DFT results

At the ωB97X-D3(BJ) level, gaseous TiMeCl2 (name: dichloro(methyl)titanium) shows a Ti–C interatomic distance of 2.056 Å, a Ti–Cl interatomic distance (central atom to ligand) of 2.213 Å, an angle subtended at Ti by C and Cl of 116 ° and a Cl–Ti–Cl valence angle of 129 °. According to PBE0-D3(BJ), gaseous Ti(tBu)Cl3 has a Ti-C bond length (central atom to ligand) of 2.042 Å, a Ti-Cl bond length (central atom to ligand) of 2.192 Å, an intrinsic atomic orbital charge on the central Ti of 1.23 e and a Bader partial charge on the Ti centre of 1.97 e. At the ωB97X-D3(BJ) level, gaseous Ti(vinyl)(OMe)3⁺ (doublet, cation of: trimethoxo(vinyl)titanium) shows a Ti–C interatomic distance (central atom to ligand) of 2.324 Å, a Ti–O interatomic distance (central atom to ligand) of 1.735 Å, a smallest C–Ti–O valence angle of 101 °, a maximum C-Ti-O angle of 110 °, a minimum O-Ti-O angle of 113 ° and a largest O–Ti–O bond angle of 115 °. According to PBE0-D3(BJ), gaseous Ti(nPr)Cl3 has a Ti-C bond length (central atom to ligand) of 2.019 Å, a Ti-Cl bond length (central atom to ligand) of 2.183 Å, an intrinsic atomic orbital charge on the central Ti of 1.24 e and a Bader partial charge on the Ti centre of 2.00 e.